Ge6 Nb2 Ta1 [C222]; DFT-PBEsol (remark: without LO-TO splitting); highest zone-center phonon frequency: 266 cm-1
Al2 B1 Ga1 P4 [P3m1], +1% biaxial strain in the (0001) plane; DFT-PBEsol; lattice constant a: 3.716 Å; lattice constant c: 12.29 Å; density: 2.919 g/cm³; mean distance to the nearest neighbour: 2.222 Å; shortest distance from P to its first shell of neighbours: 1.981 Å; longest distance from P to its first shell of neighbours: 2.381 Å
ordered CsLi2P0.5Sb0.5 [Pmm2]; hybrid DFT (HSE06); volume: 28.4 Å³/atom
Cd1 Cl2 H2 O2 Pb1 [P3m1]; WC; volume: 16.0 Å³/atom